Calculated properties

| compound | space group | system | theory | remark | result |
|---|---|---|---|---|---|
| ZrTiCu | Imma | - | DFT-PBEsol | - | minimum optical phonon frequency ω_min at the Γ point (imaginary modes negative) -79.74 cm-1 |
| tetragonal rutile vanadium(IV) oxide | - | at a pressure of 4.5 GPa | WC | - | total magnetic moment per atom 0.3 μB per atom |
| Pb2Sn2Se2TeS | Pmm2 | - | vdW-DF2 | - | m_e* 0.18 m_0 |
| AlBAsSb | Pmm2 | -0.5% biaxial strain parallel to (001) | DFT (r2SCAN) | - | average volume per atom 21 A^3/atom |
| NbTaW | Imma | - | DFT (r2SCAN) | - | D(E) averaged from about 0.2 eV below to about 0.2 eV above E_F 0.390 states/eV per atom |
| B2 PdCu | Pm-3m | -1.5% biaxial strain in the (111) plane, other dimensions held | DFT (r2SCAN) | - | nearest-neighbor distance averaged over all atoms 2.546 Å; minimum first-shell coordination distance d_min of Cu 2.546 Å; longest Cu bond length in the first coordination shell 2.581 Å |
| HfPdAuIn | Imm2 | - | hybrid DFT (HSE06) | - | average volume per atom 18 A^3/atom |
| SrAg₅ | P6/mmm | - | DFT (LDA) | without LO-TO splitting | highest-frequency Γ mode without LO–TO splitting 230 cm-1 |
| Zr₂Ag₃ | P4/nmm | - | DFT-PBEsol | - | D(E) averaged from about 0.2 eV below to about 0.2 eV above E_F 0.630 states/eV per atom |
| BaAg3Pb | I4mm | - | hybrid DFT (HSE06) | - | D(E) averaged from about 0.2 eV below to about 0.2 eV above E_F 0.400 states/eV per atom |
| ordered BBr₀.₅I₂.₅ | Pm | at a pressure of 8 GPa | rVV10 | - | average volume per atom 27 A^3/atom |
| LiLa₂CuO₂Se₂ | P-4m2 | - | PBEsol+D3(BJ) | - | bulk modulus B 87 GPa |
| Nb₃GaC₂ | P6₃/mmc | - | DFT-PBEsol | - | intrinsic resistivity at 300 K 49 μΩ-cm |
| Ag₂SiS₃ | Cc | at a pressure of 6 GPa | DFT-PBEsol | - | direction-averaged optical dielectric constant 7.917; zero-frequency electronic refractive index (directional average) 2.814 |
| Zr₂VC₂N | I4/mmm | - | DFT (r2SCAN) | - | formation enthalpy -1.0 eV per atom |
| Ca₂RhZn₃ | R-3m | - | DFT (r2SCAN) | - | D(E) averaged from about 0.2 eV below to about 0.2 eV above E_F 0.592 states/eV per atom; free-carrier plasma energy averaged over all directions 4.459 eV; ω_p (basal plane) 4.854 eV; Drude plasma frequency for light polarized along c 3.538 eV; directionally averaged resistivity–mean free path product 13.45 10⁻¹⁶ Ω m²; resistivity–mean free path product in the basal plane 11.65 10⁻¹⁶ Ω m² |
| MgCd₂PClI₂ | Pm | - | DFT-PBEsol | - | formation enthalpy -0.8 eV per atom |
| RuAsTe | P2₁/c | - | MACE-MPA-0 (machine-learned potential) | - | average volume per atom 20 A^3/atom |
| BaSrAg₄Ge₂Si₂ | Amm2 | +4.5% biaxial strain parallel to (001) | SevenNet-l3i5 (machine-learned potential) | - | average volume per atom 23 A^3/atom |
| Ta₂GeC | P6₃/mmc | - | PET-OMat-S (machine-learned potential) | - | formation enthalpy -0.5 eV per atom |
| Sc₄Nb₄Sn₃Ge | I4mm | - | hybrid DFT (HSE06) | - | computed band gap E_g 0.0 eV |
| Zn₄Cu₄As₃P | I4mm | - | PET-OMAD-S (machine-learned potential) | - | formation enthalpy 0.0 eV per atom |
| Y2PdTe | R3m | - | DFT (r2SCAN) | - | D(E) averaged from about 0.2 eV below to about 0.2 eV above E_F 0.363 states/eV per atom; average Fermi velocity 3.420 10⁵ m/s; free-carrier plasma energy averaged over all directions 2.273 eV; ω_p (basal plane) 2.350 eV; Drude plasma frequency for light polarized along c 2.111 eV; directionally averaged resistivity–mean free path product 42.35 10⁻¹⁶ Ω m² |
| Ag3Rh | P63/mmc | - | hybrid DFT (HSE06) | - | computed band gap E_g 0.0 eV |